Q: What does HSE12s give for hexagonal ScMnGe in P$\bar{6}$2m?
A: The theoretical bandgap is 0.00 eV.